Calculated properties

1. GeSn4C in Cm, at 1.5 GPa: DFT (r2SCAN) density of states N(E) averaged over approximately EF ± 0.2 eV 0.120 states/eV per atom